orthorhombic Tl2InBr3 (space group Cmcm)
functional: r2SCAN+rVV10
total magnetic moment per atom: 0.00 μ_B/atom

Ba4Bi4Te4S7 (space group C2/m)
functional: r2SCAN+rVV10
total magnetic moment per atom: 0.00 μ_B/atom